Calculated properties

compound, case, functional, remark, oxygen-17 quadrupolar coupling C_Q [MHz], electric field gradient asymmetry parameter
amorphous Ga-Zn oxide (Ga:Zn = 5:1), "O atom (bonded to 3 Ga; 3.30 Å from the defect) at an O vacancy (charge 0; the missing O was bonded to 3 Ga and 1 Zn; nearest metals Ga at 1.4 Å, Ga at 1.8 Å, Zn at 2.6 Å, Ga at 2.8 Å and Ga at 3.5 Å)", r²SCAN, such values missed their lab check; a learned potential made the glass; includes a lasting rearrangement of the glass, 6.97, 0.44